r2SCAN gives CeGe2O6 (#15) an E above hull of 112 meV/atom, a cohesive energy (E_coh) of 5.54 eV atom⁻¹ and a calculated density of 4.55 g/cm3.